Calculated properties

Q: What does HSE06@PBE give for the (001) monoclinic GaAlO3 surface (film thickness 16.8 Å)?
A: The conduction band minimum below the vacuum level is 5.16 eV.

Q: What does DFT (LDA) give for a two-dimensional structure of CuTe2Cl (P21/c, No. 14) (2L)?
A: The conduction band minimum below the vacuum level is 4.70 eV.

Task: estimate the PBE+D3(BJ) result for a two-dimensional structure of InTe (P-6m2, No. 187) (3L).
Answer: conduction band minimum below the vacuum level 4.07 eV

Task: estimate the DFT-PBEsol result for the (11-20) PbSnSSe surface (R3m, No. 160) (film thickness 8.4 Å).
Answer: conduction band minimum below the vacuum level 3.61 eV

Task: estimate the HSE06@PBE result for a sheet of PbSe (Cmcm) (2 layers).
Answer: conduction band minimum below the vacuum level 3.22 eV
Experiment gives PbSe (Fm-3m) an electron affinity of 4.2 eV.

Q: What does r2SCAN+rVV10 give for a two-dimensional structure of BiSbTe3 (R3m, No. 160) (2L) (remark: doubtful)?
A: The conduction band minimum below the vacuum level is 4.37 eV.

Task: estimate the DFT-PBEsol result for the (110) CsTlClI surface (P4mm, No. 99) (film thickness 10.3 Å).
Answer: conduction band minimum below the vacuum level 2.15 eV

Q: What does MS2 give for a two-dimensional structure of CdCl2-type CdBr2 (3L)?
A: The conduction band minimum below the vacuum level is 3.89 eV.